DFT results

Calculations on NH₄NaLi₂Lu₃Be₂F₁₇ (R3, no. 146) with r²SCAN yield a density of 4.69 g/cm³, an energy above competing phases of 68 meV/atom and a cohesive energy of 5.02 eV/atom.
Calculations on PbGeO4 (Pbcn) with r²SCAN yield a density of 8.27 g/cm³, an energy above competing phases of -12 meV/atom and a cohesive energy of 4.42 eV/atom.
With r²SCAN, we obtain for SrAlGeN3 (P21) a density of 4.81 g/cm³, an energy above competing phases of 0 meV/atom and a cohesive energy of 4.96 eV/atom.
Calculations on LaRuSiO (P4/nmm) with PBEsol yield a density of 6.69 g/cm³, an energy above competing phases of 110 meV/atom and a states at Fermi level of 0.36 per eV per atom.
With r²SCAN, we obtain for Mn₇C₃ (Pnma, no. 62) a density of 6.83 g/cm³, an energy above competing phases of 86 meV/atom, a cohesive energy of 4.54 eV/atom and a states at Fermi level of 0.51 per eV per atom. In experiments on it, the density is 7.35 g/cm³ (X-ray density).
With r²SCAN, we obtain for CrV₃ (R3̄m, no. 166) a density of 6.52 g/cm³, an energy above competing phases of 13 meV/atom, a cohesive energy of 4.36 eV/atom and a states at Fermi level of 0.81 per eV per atom.
With r²SCAN, we obtain for Ta4CN (P-3m1) a density of 15.28 g/cm³, an energy above competing phases of 58 meV/atom, a cohesive energy of 8.19 eV/atom and a states at Fermi level of 0.38 per eV per atom.
Calculations on ordered CaSn₀.₇₅Ge₀.₂₅ (Pmm2, no. 25) with PBEsol yield a density of 4.36 g/cm³, an energy above competing phases of 15 meV/atom and a states at Fermi level of 0.48 per eV per atom.